Calculated properties

Crystal, Case, Theory, Remark, Result
"Sb-substituted diamond (Fd-3m, Sb/(Sb+C) = 3.12%, Sb content 5.5×10²¹ cm⁻³)", "without spin-orbit coupling, periodic arrangement of neutral dopant atoms, undoped bulk r2SCAN cell dimensions", LAK on r2SCAN geometries, not checked against measurements, "εF − εc for rigid undoped-host bands at matched electron concentration 0.633 eV; DOS at the Fermi level in the rigid-band approximation (undoped host, same electron density) 1.5e+22 per eV per cm³"
amorphous SnO2 network, "reaction Sn-O + CH3OH → Sn-OCH3 + H-O of one molecule with one Sn-O bond, for one 1.92 Å Sn–O bond chosen for its low-energy transition state, attacked Sn coordinated by 6 O, leaving O by 2 Sn, Sn–O–Sn angle 140°", rev-vdW-DF2 on r2SCAN+rVV10 geometries, the same calculation in r2SCAN+rVV10 missed its lab check on reaction energies; a learned potential made the glass; other bonds change too; the search is unsure in glasses with a metal; the attacked bond doesn't fully break, "ΔE_rxn (vs. free molecule + empty glass, negative = favourable) 0.86 eV"
bare Ir(111), "reaction Mo(CO)6 → Mo(CO)5* + CO* (dissociative adsorption), 1.02 nm² cell", r2SCAN+rVV10, not checked against measurements, "reaction energy relative to the separated reactants, product at the best site found -3.93 eV"
MoOCl3 adsorbed on Mo(110) precovered with 10.7 CO per nm², 1.12 nm² cell, r2SCAN+rVV10//rev-vdW-DF2, the same calculation in rev-vdW-DF2 missed its lab check on clean surfaces; an adsorbed state may be short-lived; it may split as it lands, adsorption energy E_ads (negative = bound) -1.44 eV; ΔΔE_ads vs. clean surface (positive = weaker binding) 4.37 eV